Within rev-vdW-DF2//r²SCAN+rVV10, the etch step (*O)ZrF3 + H2O(g) → *OH + ZrF3(OH)(g) (H2O breaking the last Zr-O back bond; once the site has reacted with 2 HF; Zr in place of the reacting Si atom; the site also has a dative bond to *OH) on α-cristobalite SiO2(101) surface with 4.9 single silanols/nm² (simulation cell of 1.63 nm²) (remark: not checked against measurements) is found to have a binding energy of the reactant to the surface (negative if bound) of -0.88 eV, a ΔE (separated reactants → separated products) of 1.19 eV, a reaction energy E_rxn (separated reactants to separated products, best of the sites sampled) of 1.08 eV, an E(adsorbed products) − E(separated reactants) of -0.31 eV and an energy required to desorb the volatile reaction product of 1.50 eV.